{"compound": "ordered Cd0.4Zn0.6Se(11-20) slab", "space_group": "R3m", "system": "6.1 Å thick film", "method": "DFT-PBEsol", "electron affinity [eV]": 4.0}